Simulation summary

Q: What does r2SCAN+U give for a neutral O vacancy in ZnV2O4 [I41/a] (O-rich)?
A: The change in net magnetisation is 0.0 Bohr magnetons.

Task: estimate the HSE06 result for pyrite FeS2(111) [Pa-3] (terminated by 3 S over S, from the bulk band edges).
Answer: E_vac − E_CBM 5.20 eV

Task: estimate the r2SCAN+U result for a (11-2)-oriented surface of Fe2TiO5 (iron titanium oxide) [C2/c] (terminated by O over O, from the bulk band edges).
Answer: ionization potential 7.38 eV

Task: estimate the r2SCAN+U result for a (110)-oriented surface of LiMn2O4 (lithium manganese oxide) [C2/m] (terminated by Li over 3 O, from the bulk band edges).
Answer: E_vac − E_CBM 5.01 eV